DFT results

We ran HISS on the H-decorated V_P near the In-terminated interface of Al2O3 on InP(001) (2.0 Å from interface 1 into the InP, whose upper (001) face is cation-terminated and abuts Al2O3) (remark: one site in one model; the passivant doesn't stay bonded at the defect; includes a wider rearrangement of the stack; its depth differs with its charge; the same calculation in HSE06 missed its lab check) and found that its energy of the +2/0 transition level relative to the valence-band edge of InP is 0.85 eV.
We ran r2SCAN meta-GGA on a P vacancy near the HfO2/In-terminated InP(001) interface (8.0 Å into the InP from interface 1, the upper cation-terminated (001) face of InP against HfO2, site bonded to 4 In) (remark: one site in one model; one charge is only metastable; not converged with the cell's size; the same calculation in HSE06 missed its lab check) and found that its energy of the +3/+1 transition level relative to the valence-band edge of InP is -0.07 eV and its energy of the +2/+1 transition level relative to the valence-band edge of InP is -0.27 eV.